Calculated properties

initially bare AlN(10-10), after adsorbing 3.2 HCl per nm², 0.93 nm² cell by r²SCAN+rVV10 (remark: from a provisional projection) → baseline mean ICOHP per surviving N–Al back bond, prior to modification, surface N that goes on to bond 1 added H -6.81 eV, avg. ICOHP (N–Al back bonds, intact), after modification, surface N bound to 1 added H -5.50 eV
Cu2O(100) with 5.6×10¹⁴ cm⁻² bridging OH (copper native oxide model), reaction O-H* + Hf(NMe2)4 → O-Hf(NMe2)3* + HNMe2 (Hf(NMe2)4 = tetrakis(dimethylamido)hafnium) at a full inhibitor layer of ethanol (bound by EtOH + OH* → C2H5O* + H2O; 5.6 per nm²), less one molecule per cell,, 1.43 nm² periodic slab model by optB88-vdW//r²SCAN+rVV10 (remark: not checked against measurements) → transition-state energy relative to the separated reactants 0.26 eV, surface reaction barrier starting from the adsorbed state 1.12 eV, ΔE_rxn (separated reactants → adsorbed products) -0.18 eV, E(separated products) − E(separated reactants) -0.30 eV
4H-SiC (space group #186), boron interstitial defect (B_i), spin state with total moment 1 μB for defect charge +2 and 0 μB for defect charge +1 by DD-r²SCAN (remark: such values missed their lab check) → vertical emission energy for radiative electron capture at charge state +2 1.33 eV, vertical electron photoionization energy of the defect in charge state +1 2.49 eV, vertical transition energy for radiative hole capture, initial charge state +1 1.02 eV, E_opt (vertical), hole photoionization to the valence band from charge +2 2.17 eV
step TiBr2* + H* → TiBr* + HBr* on Al3Ti(110) with Al termination by rev-vdW-DF2 (remark: this method missed its lab check) → ETS − EIS, with the reactants adsorbed separately as the initial state 2.16 eV